DFT results

When Al₃Rh₂Sr (Cmcm) is calculated with r2SCAN meta-GGA (remark: metallic, and in good metals electrons carry most of the heat), the K/μ is 2.18, the longitudinal wave velocity is 5.43 km s⁻¹, the shear sound velocity is 2.90 km s⁻¹, the average sound velocity is 3.24 km s⁻¹, the θD is 362 K and the amorphous limit of the lattice thermal conductivity is 0.88 W/m·K.